[HSE06 (relaxed in HSE06) + transition-state theory with r2SCAN prefactors] hydrogen interstitial (H_i) in amorphous Sn-Zn oxide with Sn:Zn = 1:2, 154-atom supercell, sample 6 (remark: a learned potential made the glass; the activation energy is too high, to judge by measurements on In-Ga-Zn oxides; the highest saddle's energy is only estimated): activation energy Ea for diffusion of the defect with charge +1 between 100 and 400 °C = 1.17 eV, log D0 (base 10, D0 in cm²/s) from the Arrhenius relation D = D0 exp(-Ea/kT), q = +1, 100 to 400 °C = -1.0
[r2SCAN + transition-state theory] amorphous indium gallium magnesium oxide (In:Ga:Mg = 1:1:1 in atomic ratio) with interstitial hydrogen, sample-averaged (remark: a learned potential made the glass; the activation energy is too high, to judge by measurements on In-Ga-Zn oxides): activation energy Ea for diffusion of the defect with charge +1 between 100 and 400 °C = 1.34 eV
[DD-PBE0 + transition-state theory with r2SCAN prefactors] amorphous indium aluminum zinc oxide (In:Al:Zn = 3:1:2 in atomic ratio) with interstitial hydrogen, 154-atom supercell, sample 6 (remark: a learned potential made the glass; the activation energy is too high, to judge by measurements on In-Ga-Zn oxides): activation energy Ea for diffusion of the defect with charge +1 between 100 and 400 °C = 0.98 eV, log D0 (base 10, D0 in cm²/s) from the Arrhenius relation D = D0 exp(-Ea/kT), q = +1, 100 to 400 °C = -2.1
[HISS + transition-state theory with r2SCAN prefactors] amorphous indium silicon zinc oxide (In:Si:Zn = 3:1:2 in atomic ratio) with interstitial hydrogen, sample-averaged (remark: a learned potential made the glass; the activation energy is too high, to judge by measurements on In-Ga-Zn oxides): activation energy Ea for diffusion of the defect with charge +1 between 100 and 400 °C = 1.24 eV
[HSE06 (relaxed in HSE06) + transition-state theory with r2SCAN prefactors] H at an interstitial site in a-SnO2, 156-atom supercell, sample 3 (remark: a learned potential made the glass; the activation energy is too high, to judge by measurements on In-Ga-Zn oxides): activation energy Ea for diffusion of the defect with charge +1 between 100 and 400 °C = 1.09 eV, log D0 (base 10, D0 in cm²/s) from the Arrhenius relation D = D0 exp(-Ea/kT), q = +1, 100 to 400 °C = -2.5